bare TiN(100), reaction Mo(CO)6 → Mo(CO)5* + CO* at a full inhibitor layer of hexafluoroacetylacetone (enol) (bound by Hhfac → C5HO2F6* + ½ H2; 2.8 per nm²), 1.78 nm² cell
functional: r2SCAN+rVV10
remark: not checked against measurements; from a constrained structure, not a true saddle; its electronic state is in doubt
activation barrier relative to the adsorbed state: 4.74 eV

clean W(110) surface, reaction Mo(C6H6)2 → C12H11Mo* + H* (by C-H scission) at a full inhibitor layer of butanethiol (bound by BuSH → C4H9S* + ½ H2; 6.1 per nm²), less one molecule per cell,, cell footprint 1.48 nm², gas pressure set to 10 Pa
functional: transition-state theory on rev-vdW-DF2//r2SCAN+rVV10
remark: not checked against measurements; a structure isn't fully relaxed; assumes that the H is carried off; from a constrained structure, not a true saddle; the inhibitors move aside, over an unknown barrier; the reference layer relaxed to a lower form; the top may be a constrained point on the way into the layer; with estimated vibrations
log10 of the net rate per site in s⁻¹ at 150 °C, ignoring competing reactions: -16.0
log10 of the net rate per site in s⁻¹ at 250 °C, ignoring competing reactions: -13.1
log10 of the net rate per site in s⁻¹ at 350 °C, ignoring competing reactions: -11.0

clean Cu(111) surface, bis(ethylcyclopentadienyl)ruthenium adsorbed on a full inhibitor layer of isopropanol (bound by iPrOH → C3H7O* + ½ H2; 3.4 per nm²), A = 1.48 nm² per cell
functional: transition-state theory on r2SCAN+rVV10
remark: not checked against measurements; with estimated vibrations
lg(k_des/s⁻¹), molecular desorption, T = 150 °C: 12.2

OH-terminated amorphous SiO2 (4.1 OH nm⁻²), bis(ethylcyclopentadienyl)ruthenium adsorbed on a full inhibitor layer of (dimethylamino)dimethyl(octyl)silane (bound by SiMe2(nOct)(NMe2) + H* → SiC10H23* + C2H7N; 2.8 per nm²), cell footprint 1.45 nm², gas pressure set to 10 Pa
functional: transition-state theory on ωB97M-V//r2SCAN+rVV10
remark: not checked against measurements; one patch of a glass that a learned potential made; the slab has a lower form; with estimated vibrations
log10 of the fractional coverage of physisorbed or chemisorbed intact molecules in equilibrium with the gas at 250 °C, not counting reactions: -3.0

hydroxylated hexagonal La2O3(0001), with 10.0 OH per nm², reaction Ru(tmm)(CO)3 → Ru(tmm)(CO)2* + CO (Ru(tmm)(CO)3 = tricarbonyl(trimethylenemethane)ruthenium) at a full inhibitor layer of aniline (bound by aniline + OH* → C6H6N* + H2O; 3.3 per nm²), less one molecule per cell,, 1.20 nm² cell, gas at 10 Pa
functional: transition-state theory on r2SCAN+rVV10
remark: not checked against measurements; the slab has a lower form; the surface has many forms, and lower ones may exist; with estimated vibrations
log10 of the prefactor of the reaction from the adsorbed state in s⁻¹ at 250 °C: 12.3
lg(k/s⁻¹) for the reaction starting from the adsorbed state, 250 °C: -6.0

OH-terminated amorphous HfO2 (6.7 OH nm⁻²), reaction O-H* + Si3H8 → O-SiH2(SiH3)* + SiH4, cell footprint 1.19 nm², gas pressure set to 10 Pa
functional: transition-state theory on optB88-vdW//r2SCAN+rVV10
remark: r2SCAN+rVV10 missed its lab check on sticking probabilities; one patch of a glass that a learned potential made; with estimated vibrations
log10 of the net rate per site in s⁻¹ at 150 °C, ignoring competing reactions: -6.9
log10 of the net rate per site in s⁻¹ at 250 °C, ignoring competing reactions: -6.0
log10 of the net rate per site in s⁻¹ at 350 °C, ignoring competing reactions: -5.4
log10 of the net rate per site in s⁻¹ at 450 °C, ignoring competing reactions: -4.9

clean NiSi(010) facet (space group No. 62 in the Pnma setting, shortest lattice vector b), reaction [C6H5N]H* + Hf(NMe2)4 → [C6H5N]Hf(NMe2)3* + HNMe2 (Hf(NMe2)4 = tetrakis(dimethylamido)hafnium) at a full inhibitor layer of aniline (bound by aniline → C6H6N* + H*; 2.7 per nm²), less one molecule per cell,, cell footprint 1.13 nm², gas pressure set to 10 Pa
functional: transition-state theory on optB88-vdW//r2SCAN+rVV10
remark: not checked against measurements; the slab has a lower form; with estimated vibrations
log10 of the net rate per site in s⁻¹ at 150 °C, ignoring competing reactions: 0.9
log10 of the net rate per site in s⁻¹ at 250 °C, ignoring competing reactions: -0.5
log10 of the net rate per site in s⁻¹ at 350 °C, ignoring competing reactions: -1.5

hydroxylated monoclinic ZrO2(-111), with 4.5 bridging OH per nm², carrying the product of O-H* + RuCpEt(CO)2 → O-RuEt(CO)2* + CpH, reaction RuEt(CO)2* + H2 → RuH(CO)2* + C2H6, 1.33 nm² cell, gas at 10 Pa
functional: transition-state theory on HSE06-D3(BJ)//r2SCAN+rVV10
remark: not checked against measurements; a higher saddle may lie on the way; the reference surface relaxed to a lower form
Arrhenius activation energy for reaction from the adsorbed state (250 °C): 0.54 eV
lg(k/s⁻¹) for the reaction starting from the adsorbed state, 250 °C: 4.5
log10(k_rev/s⁻¹) at 250 °C: -1.3
decadic logarithm of the reaction probability per incident molecule at 250 °C: -8.0

OH-covered wurtzite CoO(0001) (5.7 bridging OH/nm²) as a model for the native oxide on Co, reaction Ru(tmm)(CO)3 → Ru(tmm)(CO)2* + CO (Ru(tmm)(CO)3 = tricarbonyl(trimethylenemethane)ruthenium) at a full inhibitor layer of ethanol (bound by EtOH + OH* → C2H5O* + H2O; 5.7 per nm²), less one molecule per cell,, A = 1.40 nm² per cell
functional: rev-vdW-DF2//r2SCAN+rVV10
remark: not checked against measurements; from a constrained structure, not a true saddle; this method nearly closes the oxide's gap
TS energy relative to separated reactants: 2.32 eV
activation barrier relative to the adsorbed state: 2.62 eV
increase in TS energy caused by the inhibitor, relative to the uninhibited surface, each at its best site: 1.41 eV

Si(100)-(2×1), with one H on each dimer atom, carrying the product of Si-H* + Ru(cymene)(chd) → Si-Ru(cymene)(chd·H)*, reaction Ru(cymene)(chd·H)* + H2 → Ru(chd·H)(H2)* + cymene (with further changes of bonds), 1.18 nm² cell, gas at 10 Pa
functional: transition-state theory on r2SCAN+rVV10
remark: not checked against measurements; a lower path may exist; other bonds change too; the precursor's own reaction is doubtful; with estimated vibrations
log10 of the net rate per site in s⁻¹ at 150 °C, ignoring competing reactions: -9.2
log10 of the net rate per site in s⁻¹ at 250 °C, ignoring competing reactions: -6.7
log10 of the net rate per site in s⁻¹ at 350 °C, ignoring competing reactions: -5.0
log10 of the net rate per site in s⁻¹ at 450 °C, ignoring competing reactions: -3.7

amorphous MoO3 slab with a surface OH density of 4.1 per nm², modeling the native oxide on molybdenum, reaction O-[C4H12NSi]* + Ru(EtCp)2 → O-Ru(EtCp)* + [C4H12NSi]EtCp (Ru(EtCp)2 = bis(ethylcyclopentadienyl)ruthenium) at a full inhibitor layer of bis(dimethylamino)dimethylsilane (bound by SiMe2(NMe2)2 + H* → SiC4H12N* + C2H7N; 2.0 per nm²), cell footprint 1.46 nm², gas pressure set to 10 Pa
functional: transition-state theory on rev-vdW-DF2//r2SCAN+rVV10
remark: not checked against measurements; a structure isn't fully relaxed; from a constrained structure, not a true saddle; one patch of a glass that a learned potential made; with estimated vibrations
lg(k/s⁻¹) for the reaction starting from the adsorbed state, 250 °C: -16.3

clean Pt(111) surface, reaction MoO2(acac)2 → MoO2(acac)* + acac* (MoO2(acac)2 = bis(acetylacetonato)dioxomolybdenum), cell footprint 1.67 nm², gas pressure set to 10 Pa
functional: transition-state theory on r2SCAN+rVV10
remark: this method missed its lab check on sticking probabilities; a lower path may exist; a structure isn't fully relaxed; the saddle covers only part of the step; with estimated vibrations
log10 of the prefactor of the reaction from the adsorbed state in s⁻¹ at 250 °C: 15.4
lg(k/s⁻¹) for the reaction starting from the adsorbed state, 250 °C: -0.3

clean Ru(0001) surface, reaction Hf(NMe2)4 → Hf(NMe2)3* + NMe2* (Hf(NMe2)4 = tetrakis(dimethylamido)hafnium) at a full inhibitor layer of 1,2-ethanedithiol (bound by ethanedithiol → C2H5S2* + ½ H2; 3.2 per nm²), less one molecule per cell,, A = 1.57 nm² per cell
functional: optB88-vdW//r2SCAN+rVV10
remark: not checked against measurements; an unconfirmed saddle; the inhibitors move aside, over an unknown barrier
TS energy relative to separated reactants: -0.06 eV
activation barrier relative to the adsorbed state: 1.22 eV
increase in TS energy caused by the inhibitor, relative to the uninhibited surface, each at its best site: 2.50 eV

amorphous Si2N2O with 1.7 NH2, 3.4 OH and 3.4 NH per nm², reaction O-H* + Ru(EtCp)2 → O-Ru(EtCp)* + EtCpH (Ru(EtCp)2 = bis(ethylcyclopentadienyl)ruthenium) at a full inhibitor layer of (dimethylamino)trimethylsilane (bound by SiMe3(NMe2) + H* → SiC3H9* + C2H7N; 2.5 per nm²), less one molecule per cell,, 1.18 nm² cell
functional: r2SCAN+rVV10
remark: not checked against measurements; its edge-sharing tetrahedra may be unusually reactive; one patch of a glass that a learned potential made; the slab has a lower form
TS energy relative to separated reactants: 1.95 eV
activation barrier relative to the adsorbed state: 2.73 eV
increase in TS energy caused by the inhibitor, relative to the uninhibited surface, each at its best site: 0.78 eV
ΔEr for forming the adsorbed products from the non-interacting reactants: 1.41 eV
overall reaction energy, separated reactants to separated products: 2.05 eV

amorphous Al2O3 with 7.2 OH per nm², (cyclopentadienyl)indium adsorbed on a full inhibitor layer of aniline (bound by aniline + OH* → C6H6N* + H2O; 4.5 per nm²), 1.11 nm² cell, gas at 10 Pa
functional: transition-state theory on r2SCAN+rVV10
remark: not checked against measurements; one patch of a glass that a learned potential made; the slab has a lower form; with estimated vibrations
log10 of the fractional coverage of physisorbed or chemisorbed intact molecules in equilibrium with the gas at 250 °C, not counting reactions: -9.6

amorphous TiO2 with 4.1 OH/nm² after O-H* + Ru(dmpd)2 → O-Ru(dmpd)* + Hdmpd, reaction Ru(dmpd)* + H2 → RuH(dmpd)* + H* (with that H on an atom that held the fragment), A = 1.46 nm² per cell
functional: r2SCAN+rVV10
remark: one patch of a glass that a learned potential made; the precursor's own reaction is doubtful
Bader charge on the reacting O atom in the transition state: -1.03 e
Bader charge on the reacting Ru atom in the transition state: 0.83 e

bare Mo(110), reaction [C5H14NSi]* + Ta(NtBu)(NMe2)3 → NMe2* + [C5H14NSi]Ta(NtBu)(NMe2)2* (Ta(NtBu)(NMe2)3 = (tert-butylimido)tris(dimethylamido)tantalum) at a full inhibitor layer of (dimethylamino)trimethylsilane (bound by SiMe3(NMe2) → SiC5H14N* + ½ H2; 2.0 per nm²), 1.54 nm² cell, gas at 10 Pa
functional: transition-state theory on r2SCAN+rVV10
remark: not checked against measurements; an unconfirmed saddle; with estimated vibrations
log10 of the prefactor of the reaction from the adsorbed state in s⁻¹ at 250 °C: 9.7
lg(k/s⁻¹) for the reaction starting from the adsorbed state, 250 °C: -10.0

distorted cubic TaN(100), bare, reaction Hf(NMe2)4 → C8H23HfN4* + H* (by C-H scission, on the surface's metal atoms; Hf(NMe2)4 = tetrakis(dimethylamido)hafnium), cell footprint 1.54 nm², gas pressure set to 10 Pa
functional: transition-state theory on optB88-vdW//r2SCAN+rVV10
remark: r2SCAN+rVV10 missed its lab check on sticking probabilities; a structure isn't fully relaxed; includes a rearrangement of the surface; its electronic state is in doubt; the ideal slab's distortion is peculiar to this cell
Arrhenius activation energy for reaction from the adsorbed state (250 °C): 0.68 eV
lg(k/s⁻¹) for the reaction starting from the adsorbed state, 250 °C: 4.7

Si0.5Ge0.5(100)(2×1) at 1 ML H coverage (one H on each dimer atom), reaction Si-H* + HfCp(NMe2)3 → Si-Hf(C5H5)(NMe2)2* + HNMe2 (HfCp(NMe2)3 = (cyclopentadienyl)tris(dimethylamido)hafnium), cell footprint 1.22 nm², gas pressure set to 10 Pa
functional: transition-state theory on rev-vdW-DF2//r2SCAN+rVV10
remark: this method missed its lab check on sticking probabilities; one random arrangement of the alloy; with estimated vibrations
log10 of the net rate per site in s⁻¹ at 150 °C, ignoring competing reactions: -2.5
log10 of the net rate per site in s⁻¹ at 250 °C, ignoring competing reactions: -2.5
log10 of the net rate per site in s⁻¹ at 350 °C, ignoring competing reactions: -2.4
log10 of the net rate per site in s⁻¹ at 450 °C, ignoring competing reactions: -2.4

clean Ta(110) surface, bis(ethylcyclopentadienyl)ruthenium adsorbed on a full inhibitor layer of aniline (bound by aniline → C6H6N* + ½ H2; 2.4 per nm²), less one molecule per cell,, A = 1.23 nm² per cell
functional: r2SCAN+rVV10
shortest ruthenium–tantalum distance, from the molecule to the surface: 2.42 Å
z-position of the precursor Ru relative to the top heavy atom of the undisturbed layer: -0.6 Å
adsorbate net charge from Bader analysis: -2.41 e

OH-terminated amorphous InGaZnO4 (6.9 OH nm⁻²), reaction O-H* + MoF6 → O-MoF5* + HF (with that O pulled off the surface in the product's settled form), A = 1.16 nm² per cell
functional: r2SCAN+rVV10
remark: one patch of a glass that a learned potential made; other bonds change too; the slab has a lower form
Bader charge on the reacting H atom in the transition state: 0.70 e
Bader charge on the reacting Mo atom in the transition state: 3.09 e
Bader charge on the reacting F atom in the transition state: -0.78 e

amorphous Si3N4 with 4.3 NH2 and 4.3 NH per nm², reaction [C6H5O]* + HfCl4 → Cl* + [C6H5O]HfCl3 at a full inhibitor layer of phenol (bound by phenol → C6H5O* + H*; 1.7 per nm²), less one molecule per cell,, 1.16 nm² cell
functional: ωB97M-V//r2SCAN+rVV10
remark: not checked against measurements; its edge-sharing tetrahedra may be unusually reactive; one patch of a glass that a learned potential made; the slab has a lower form
ΔEr for forming the adsorbed products from the non-interacting reactants: -1.03 eV
overall reaction energy, separated reactants to separated products: 0.33 eV

clean NiAl(110), MoO2Cl2 adsorbed on a full inhibitor layer of butanethiol (bound by BuSH → C4H9S* + ½ H2; 6.5 per nm²), cell footprint 0.92 nm², gas pressure set to 10 Pa
functional: transition-state theory on rev-vdW-DF2//r2SCAN+rVV10
remark: not checked against measurements; with estimated vibrations
log10 of the fractional coverage of physisorbed or chemisorbed intact molecules in equilibrium with the gas at 400 °C, not counting reactions: -9.3

bare CoSi2(111), ending in a Si-Co-Si trilayer, reaction Ru(tmm)(CO)3 → Ru(tmm)(CO)2* + CO* (Ru(tmm)(CO)3 = tricarbonyl(trimethylenemethane)ruthenium) at a full inhibitor layer of (dimethylamino)trimethylsilane (bound by SiMe3(NMe2) → SiC5H14N* + H*; 2.7 per nm²), less one molecule per cell,, 1.10 nm² cell, gas at 10 Pa
functional: transition-state theory on rev-vdW-DF2//r2SCAN+rVV10
remark: not checked against measurements; from a constrained structure, not a true saddle; the top may be a constrained point on the way into the layer; with estimated vibrations
Arrhenius activation energy for reaction from the adsorbed state (250 °C): 1.34 eV
lg(k/s⁻¹) for the reaction starting from the adsorbed state, 250 °C: -0.9
log10(k_rev/s⁻¹) at 250 °C: -6.8
decadic logarithm of the reaction probability per incident molecule at 250 °C: -13.3